DFT results

| formula | space group | system | theory | result |
|---|---|---|---|---|
| PbHg2Te3 | P-3m1 | - | r²SCAN+rVV10 | DOS within ~0.2 eV of EF 0.287 states/eV per atom |
| HfTa4MoSi4 | P4/m | - | TPSS | DOS within ~0.2 eV of EF 0.590 states/eV per atom |
| PrPtPdGa | P63mc | - | DFT-PBEsol | DOS within ~0.2 eV of EF 2.135 states/eV per atom; spin polarization near the Fermi level 78.68 %; largest local magnetic moment (spin contribution) 1.884 μB |
| Ba3GeAlSn2 | Imm2 | under uniaxial strain of -3% in the [100] direction | HISS | DOS within ~0.2 eV of EF 0.466 states/eV per atom; elastic strain energy 6.621 meV per atom; uniaxial stress (+ tensile, − compressive) -2.105 GPa |